Calculated properties

When the t-ZrO2(001)/Sr2SnS4(100) interface, fit 2 is calculated with r2SCAN+rVV10 with HSE06 band edges, the barrier height for holes going from ZrO2 to Sr2SnS4 is -2.08 eV and the barrier height for electrons going from Sr2SnS4 to ZrO2 is 0.0293 eV.
When the KCl(100)/OsAl2(001) interface, fit 2 is calculated with r2SCAN+rVV10 with HSE06 band edges, the barrier height for holes going from KCl to OsAl2 is -4.65 eV and the barrier height for electrons going from OsAl2 to KCl is 0.913 eV.
When the TiPtSn(110)/Si(110) interface is calculated with r2SCAN+rVV10 with HSE06 band edges, the barrier height for holes going from TiPtSn to Si is -0.00247 eV and the barrier height for electrons going from Si to TiPtSn is 0.0875 eV.
We ran r2SCAN+rVV10 with HSE06 band edges on the TiO2(100) [P4_2/mnm]/SrNiF6(11-20) interface and found that its barrier height for holes going from TiO2 to SrNiF6 is 2.68 eV and its barrier height for electrons going from SrNiF6 to TiO2 is 2.22 eV.
When Fm-3m RbF(100) on Amm2 BaTiO3(010), fit 3 is calculated with r2SCAN+rVV10 with HSE06 band edges, the barrier height for holes going from RbF to BaTiO3 is -3.27 eV and the barrier height for electrons going from BaTiO3 to RbF is 0.960 eV.
We ran r2SCAN+rVV10 with HSE06 band edges on the SrO(100)/BaSnO3(100) interface and found that its barrier height for holes going from SrO to BaSnO3 is -0.756 eV and its barrier height for electrons going from BaSnO3 to SrO is 1.43 eV.
When the LiBr(100)/Sr2Sn(001) interface is calculated with r2SCAN+rVV10 with HSE06 band edges, the barrier height for holes going from LiBr to Sr2Sn is -4.82 eV and the barrier height for electrons going from Sr2Sn to LiBr is 0.790 eV.
We ran r2SCAN+rVV10 with HSE06 band edges on the RbBr(100)/YN(100) interface and found that its barrier height for holes going from RbBr to YN is -3.44 eV and its barrier height for electrons going from YN to RbBr is 0.851 eV.